We ran r²SCAN on HSE06 geometries on the hydrogen interstitial complexed with a beryllium substitutional on aluminum in 2H-AlN (charge -1, spin 1/2, about Cs symmetry, nucleus: Al with 4 N at 1.87 to 1.90 Å, 4.0 Å from the atom with the most spin) (remark: this charge is never the stable one; the isotropic part lacks core polarization) and found that its isotropic hyperfine parameter a for ²⁷Al is 25.5 MHz and its axial part b of the aluminum-27 hyperfine interaction (A∥ = A_iso + 2b) is 2.39 MHz.